Formula & System & Method & Result \\
\hline
Al(N(CH3)2)3 adsorbed on Al-terminated RuAl(100) precovered with 1.9 dmbd per nm² & 1.61 nm² cell, dmbd: 2,3-dimethylbutadiene & rev-vdW-DF2 & adsorbate Al–N bond length 1.79 Å; adsorbate C–N bond length 1.45 Å \\
Al(dmap) adsorbed on Al/Cu-terminated η2-CuAl(001) (axes b < c < a) & dmap: 1-dimethylamino-2-propoxide & rev-vdW-DF2 & adsorbate Al–N bond length 2.09 Å; max. C-N bond length (adsorbate) 1.49 Å \\